1. Si2CGe in P63mc, neutral Si vacancy (3-fold site), 32-atom cell, from the pure elements: PBE+D3(BJ) (remark: doubtful: it includes the strain energy of another functional's geometry) formation energy -1.05 eV
2. triclinic silica in P1, H(i)⁰ center, 24-atom cell, O-rich: DFT (LDA) (remark: doubtful: it includes the strain energy of another functional's geometry) formation energy 3.16 eV